Computed values

Task: estimate the HSE06 result for P substituting for Si near the interface of nitrided SiO₂ with 4H-SiC(11-20) (2.2 Å into the 4H-SiC from interface 1) (remark: one site in one model; shallow levels aren't counted).
Answer: equilibrium defect charge for any Fermi-level position in the band gap of 4H-SiC 1 e